Computed values

| compound | space group | theory | vibrational free energy at 50 K [meV atom⁻¹] | vibrational free energy at 100 K [meV atom⁻¹] | vibrational free energy at 200 K [meV atom⁻¹] | vibrational free energy at 298 K [meV atom⁻¹] | vibrational free energy at 600 K [meV atom⁻¹] | vibrational free energy at 1000 K [meV atom⁻¹] |
|---|---|---|---|---|---|---|---|---|
| MnO6Sn2 | P42/mnm, tetragonal | r²SCAN+U | 74 | 73 | 67 | 53 | -22 | -177 |
| AlCo2O4 | Imma, orthorhombic | r²SCAN+U | 82 | 82 | 77 | 67 | 1 | -138 |